Calculated properties

rearrangement of a ring-shaped C5 cluster adsorbed on Ir(211) into adsorbed CCCCC, ring-C5: a ring of bare carbon atoms by RPBE//rev-vdW-DF2 (remark: not checked against measurements) -> ΔE_rxn (species adsorbed separately) -1.65 eV
CH3C(CH)C(CH2)CH3* → CH3C(C)C(CH2)CH3* + H* on Ru(0001) by optB88-vdW//rev-vdW-DF2 (remark: not checked against measurements) -> ΔE_rxn (species adsorbed separately) -0.31 eV
methylated a-SiO2 representing SiOCH, with surface densities of 2.8 nm⁻² for Si-CH3 and 1.4 nm⁻² for OH, reaction O-H* + SiH3Cl → O-SiH2Cl* + H2, 1.45 nm² of surface per supercell by HSE06-D3(BJ)//r²SCAN+rVV10 (remark: not checked against measurements; one patch of a glass that a learned potential made; the slab may have a lower form) -> E(adsorbed products) − E(separated reactants) -1.28 eV, reaction energy from the separated reactants to the separated products -1.17 eV, ΔE_des (gaseous product) 0.11 eV
hydrogen-passivated (2×1) reconstruction of the germanium (001) surface, outside the reaction site, reaction Cl* + H* → HCl(g) (recombinative desorption) with one atom from each of two neighbouring top atoms that aren't dimerised (GeH-Cl and SnH-H), slab model with a 2.56 nm² lateral cell by HSE06-D3(BJ)//r²SCAN+rVV10 (remark: not checked against measurements) -> reaction energy ΔE_r to the isolated products 0.31 eV, ΔE_r to the adsorbed product state, prior to desorption 0.11 eV, desorption energy of the volatile product 0.20 eV
N2H4(ads) → NH2NH(ads) + H(ads) on Mo(110) at a NH precoverage of 7.1 nm⁻², slab area 1.12 × 10⁻¹⁴ cm² per cell by RPBE//rev-vdW-DF2 (remark: not checked against measurements; the layer rearranges into a lower form than its reference; the layer has a lower arrangement that the search missed; the search may have missed a lower arrangement of the layer) -> ΔE_rxn (species adsorbed separately) -1.03 eV
SiH3Cl(ads) → SiH3(ads) + Cl(ads) on tetragonal MoSi2(112) (Si termination, Si precoverage 16.9 nm⁻²), slab area 1.24 × 10⁻¹⁴ cm² per cell by rev-vdW-DF2 (remark: not checked against measurements; the surface itself rearranges; the layer rearranges into a lower form than its reference; the layer has a lower arrangement that the search missed) -> ΔE_rxn (species adsorbed separately) -1.36 eV
CH2OH* dissociation to CHOH* + H* on the TiN(100) surface exposing both N and Ti by RPBE//rev-vdW-DF2 (remark: not checked against measurements) -> ΔE_rxn (species adsorbed separately) 1.30 eV
the reaction SiN(CH3)2* → N(CH3)2* + Si* on Si-terminated tetragonal WSi2(112) by optB88-vdW//rev-vdW-DF2 (remark: not checked against measurements) -> ΔE_rxn (species adsorbed separately) -0.41 eV
the reaction RhCl(PF3)2* → RhCl(PF3)* + PF3* on Al/Rh-terminated RhAl(110) by r²SCAN+rVV10//rev-vdW-DF2 (remark: this method puts whole depositions too far uphill) -> ΔE_rxn (species adsorbed separately) -1.07 eV
the reaction CHNH2* → CNH2* + H* on Si-terminated C54-TiSi2(111) by rev-vdW-DF2 (remark: not checked against measurements) -> ΔE_rxn (species adsorbed separately) 0.32 eV
pristine W(110), reaction Mo(CO)6 → Mo(CO)5* + CO* at a full inhibitor layer of trimethoxy(propyl)silane (bound by Si(nPr)(OMe)3 → SiC5H13O2* + CH2O* + ½ H2; 2.0 per nm²), less one molecule per cell,, 1.48 nm² of surface per supercell by r²SCAN+rVV10 (remark: not checked against measurements; the reference layer relaxed to a lower form) -> E(adsorbed products) − E(separated reactants) -5.20 eV
the reaction CH3CH* + O* → CH2CH* + OH* on Co(0001) by optB88-vdW//rev-vdW-DF2 (remark: not checked against measurements) -> ΔE_rxn (species adsorbed separately) 0.21 eV